bilayer with WS2 on top of PtSe2
functional: r2SCAN+rVV10 with HSE06 band edges
remark: this method failed a lab check: barrier for holes
hole barrier from the lower sheet into the upper: -0.00508 eV

bilayer with HfSe2 on top of W0.75Mo0.25Te2
functional: r2SCAN+rVV10 with HSE06 band edges
remark: unreliable, as it has next to no gap; this method failed a lab check: barrier for holes
hole barrier from the lower sheet into the upper: 0.962 eV